1. Sr3Mn2MoO9 (P-3m1): r2SCAN+U electronic DOS at the Fermi energy 0.031 per eV per atom
2. Sr<sub>2</sub>Mg<sub>3</sub>Ag (R-3m): r²SCAN electronic DOS at the Fermi energy 0.68 per eV per atom
3. V<sub>5</sub>Zn<sub>2</sub> (I4/mmm): r²SCAN electronic DOS at the Fermi energy 0.59 per eV per atom
4. YCoNiGa<sub>2</sub> (I-4m2): r²SCAN electronic DOS at the Fermi energy 0.55 per eV per atom
5. CuMnGeS<sub>4</sub> (Imma): r²SCAN electronic DOS at the Fermi energy 0.34 per eV per atom
6. Ca<sub>2</sub>Au<sub>15</sub>In<sub>2</sub> (R-3m): r²SCAN electronic DOS at the Fermi energy 0.37 per eV per atom
7. Hf<sub>2</sub>CoIr (Fm-3m): r²SCAN electronic DOS at the Fermi energy 0.29 per eV per atom
8. Pd<sub>2</sub>Si<sub>3</sub> (P6<sub>3</sub>/mmc): r²SCAN electronic DOS at the Fermi energy 0.24 per eV per atom
9. ZrRu<sub>2</sub> (Fd-3m): r²SCAN electronic DOS at the Fermi energy 1.17 per eV per atom
10. Mg4IrPdSi2 (P-6m2): r²SCAN electronic DOS at the Fermi energy 0.16 per eV per atom
11. ZrTiIn2 (P4/mmm): r²SCAN electronic DOS at the Fermi energy 0.51 per eV per atom
12. Ba<sub>4</sub>IrAg<sub>3</sub> (Pm): r²SCAN electronic DOS at the Fermi energy 0.62 per eV per atom
13. Ti<sub>6</sub>PdSe<sub>2</sub> (P-62m): r²SCAN electronic DOS at the Fermi energy 0.48 per eV per atom
14. Ca<sub>2</sub>LaIr (Cmcm): r2SCAN+rVV10 electronic DOS at the Fermi energy 0.46 per eV per atom
15. NiCu (Pnma): r²SCAN electronic DOS at the Fermi energy 0.79 per eV per atom
16. ScMnZn<sub>17</sub> (R3m): r²SCAN electronic DOS at the Fermi energy 0.26 per eV per atom
17. ScHfRh<sub>2</sub> (P4/mmm): r²SCAN electronic DOS at the Fermi energy 0.65 per eV per atom
18. Y<sub>3</sub>Pt<sub>4</sub>Ge<sub>4</sub> (Immm): r²SCAN electronic DOS at the Fermi energy 0.34 per eV per atom
19. Zr<sub>2</sub>GeTe (R3m): r²SCAN electronic DOS at the Fermi energy 0.10 per eV per atom
20. Ba<sub>12</sub>Au<sub>6</sub>N (R-3): r²SCAN electronic DOS at the Fermi energy 0.66 per eV per atom
21. LaRhPdGe<sub>2</sub> (P4/nmm): r²SCAN electronic DOS at the Fermi energy 0.40 per eV per atom
22. Zr<sub>5</sub>Ge<sub>2</sub>Sb (I4/mcm): r²SCAN electronic DOS at the Fermi energy 0.81 per eV per atom
23. Y<sub>3</sub>Ir<sub>2</sub>AuIn<sub>3</sub> (P-62m): r²SCAN electronic DOS at the Fermi energy 0.75 per eV per atom
24. YPdAsO (P4/nmm): r²SCAN electronic DOS at the Fermi energy 0.37 per eV per atom
25. Sc<sub>6</sub>RuAs<sub>2</sub> (P-62m): r²SCAN electronic DOS at the Fermi energy 0.69 per eV per atom
26. SnAs<sub>2</sub>Po<sub>4</sub> (R-3m): r2SCAN+rVV10 electronic DOS at the Fermi energy 0.050 per eV per atom
27. LaNi<sub>5</sub>As<sub>2</sub> (Immm): r²SCAN electronic DOS at the Fermi energy 0.77 per eV per atom
28. LaZr2Pt2 (I4/mmm): r²SCAN electronic DOS at the Fermi energy 0.69 per eV per atom
29. Fe2Pt9In (P4/mmm): r²SCAN electronic DOS at the Fermi energy 0.68 per eV per atom
30. Sc<sub>2</sub>Pt<sub>2</sub>Zn (Immm): r²SCAN electronic DOS at the Fermi energy 0.68 per eV per atom
31. BaRhAsF (P4/nmm): r²SCAN electronic DOS at the Fermi energy 0.32 per eV per atom
32. Sc<sub>2</sub>NiCu (P4/mmm): r²SCAN electronic DOS at the Fermi energy 0.73 per eV per atom